First-principles data

Calculations on gaseous Hf(OMe)3(SMe)⁻ (doublet, anion of: (methanethiolato)trimethoxohafnium) with ωB97X-D3(BJ) (remark: the ion is at best metastable) yield a highest Hirshfeld spin population among the individual methoxo ligands of 0.04 and a Hirshfeld spin population on the methanethiolato ligand of 0.04.